orthorhombic Si2N2O(110)/rhombohedral CaCO3(10-14) junction by r²SCAN+rVV10 with HSE06 band edges → VBO (film − the substrate) 1.18 eV, CBO (film − the substrate) 0.70 eV
Pmc21 ScAlN2(100) [wurtzite (11-20)] on P-3m1 CaMg2Bi2(10-11) by r²SCAN+rVV10 with HSE06 band edges → VBO (film − the substrate) -1.60 eV, CBO (film − the substrate) 2.04 eV
P63/mmc BaAgP(0001) on P-3m1 CaMg2As2(0001) by r²SCAN+rVV10 with HSE06 band edges → VBO (film − the substrate) 1.52 eV, CBO (film − the substrate) 0.41 eV
orthorhombic AgCuS(010)/cubic SrTiO3(100) junction by r²SCAN+rVV10 with HSE06 band edges → VBO (film − the substrate) 0.62 eV, CBO (film − the substrate) -1.58 eV
tetragonal CuInS2(110)/cubic Si(110) junction by r²SCAN+rVV10 with dielectric-dependent hybrid r²SCAN band edges → VBO (film − the substrate) -0.46 eV [measured: the interface of Si with CuInS2: valence band offset 0.08 eV (in size, core-level XPS)]
tetragonal AgInS2(101)/hexagonal WSe2(0001) junction by r²SCAN+rVV10 with HSE06 band edges → VBO (film − the substrate) -0.86 eV, CBO (film − the substrate) -0.82 eV
Fddd RuAl2(001) on Cmcm BaZnOS(010) by r²SCAN+rVV10 with HSE06 band edges → VBO (film − the substrate) 2.94 eV, CBO (film − the substrate) 0.16 eV
hexagonal Si3N4(10-10)/tetragonal AlGaAs2(100) [zincblende (110)] junction by r²SCAN+rVV10 with HSE06 band edges → VBO (film − the substrate) -1.04 eV, CBO (film − the substrate) 3.00 eV